Simulation summary

When the IrCp(cod)/O₂ thermal ALD process for Ir on Ir(211) (doses: 10 Pa for 2 s then 100 Pa for 10 s, with 5 s purges, cod: 1,5-cyclooctadiene) is calculated with a mean-field microkinetic model on rev-vdW-DF2 (worse than guessing on published processes) (remark: this model missed its lab check; every site acts as a step edge in the model; the precursor already loosens a ligand as it lands; the model has no sink for the precursor's carbon, so any that stays limits growth; crowding rests on a rough rule; etching; that may be false, as this functional puts deposition too far uphill; the outcome rests on a by-product's vapour pressure, which is very unsure; etching may be this functional's error), the net growth per cycle (GPC) of Ir at 400 °C is -5.0 atoms/nm².